First-principles data

crystal	space group	functional	result
CaCdCuLa	F-43m	r2SCAN meta-GGA	bulk modulus B 46 GPa
AsB3PSb	P3m1	MACE-MPA-0 (machine-learned potential)	elastic constant C44 56.47 GPa; VRH Poisson's ratio 0.308; H_V (empirical estimate) 9.608 GPa; polycrystalline longitudinal sound velocity 6.841 km s⁻¹; shear sound speed (polycrystalline) 3.600 km s⁻¹; Debye temperature (elastic) 489.7 K